{"compound": "SnGe6Pb", "space_group": "P3m1", "method": "PET-OMat-S (machine-learned potential)", "lowest optical phonon at the zone centre (negative if imaginary) [cm⁻¹]": 22.62}
{"compound": "RuNi3Si8", "space_group": "P4/mmm", "method": "GFN1-xTB (tight binding)", "volume [Å³ per atom]": 15}
{"compound": "TiNb3Ru8Al4", "space_group": "R-3m", "system": "-1.2% biaxial strain in the (0001) plane", "method": "DFT-PBEsol", "lattice constant a [Å]": 4.263, "lattice constant c [Å]": 42.68, "density [g/cm³]": 9.220, "mean distance to the nearest neighbour [Å]": 2.609, "shortest distance from Ru to its first shell of neighbours [Å]": 2.601, "longest distance from Ru to its first shell of neighbours [Å]": 2.716}
{"compound": "MoCrO6", "space_group": "Amm2, #38", "system": "(001) in-plane biaxial strain of +1.5%", "method": "DFT-r2SCAN", "electron effective mass [electron masses]": 0.90}